compound, theory, computed band gap with all the H removed [eV]
perovskite EuPdH3, r²SCAN, 0.00